First-principles data

Crystal, Symmetry, Method, Formation energy by the RPA [eV per atom], Cohesive energy by the RPA [eV per atom], experiment
MgS, F-43m, the RPA on formation and cohesion (on r2SCAN's orbitals), -1.72, 3.77, "MgS (Fm-3m): cohesive energy = 739 kJ/mol (heats of formation); MgS (rock-salt, Fm-3m): formation enthalpy = -351 kJ/mol (298 K)"